First-principles data

ordered Cd$_{0.2}$Hg$_{0.2}$Zn$_{0.6}$Te(11$\bar{2}$0) slab (R3m), 6.6 Å thick film | GGA-PBEsol | calculated lowest direct bandgap: 1.421 eV